rhombohedral TcSc₆O₁₂ (space group R3̄, No. 148); HSE06 hybrid DFT; calculated band gap: 1.77 eV
HfRhPd2 (space group P4/mmm); r2SCAN meta-GGA; nearest neighbours (Hf–Rh): 2.77 Å; nearest neighbours (Pd–Pd): 2.77 Å
monoclinic ZnAuCu₄ (space group P2₁/m, No. 11); r2SCAN meta-GGA; states at the Fermi level: 0.27 per eV per atom
rhombohedral Pb₂SeS (space group R3̄m, No. 166); r2SCAN+rVV10; electrons per atom (filled shells, Pb 6s): 1.9; band centre from the valence band top (filled shells, Pb 6s): -7.53 eV; electrons per atom (filled shells, Pb 6p): 1.6; electrons per atom (filled shells, Se 4p): 4.6; band centre from the valence band top (filled shells, Se 4p): -2.51 eV; electrons per atom (filled shells, S 3p): 4.7